Calculated properties

## cubic HfC (Fm-3m), gallium-for-carbon substitution
optB86b-vdW on r2SCAN geometries results
remark: not checked against measurements
defect formation energy of dissolved Ga, carbon chemical potential from diamond, Ga from its bulk: 3.84 eV